HSE06 hybrid DFT predicts that the (001) surface of MnHP2O7 (#14) (terminated by Mn over HO4, from the bulk band edges) has an electron affinity of 5.44 eV.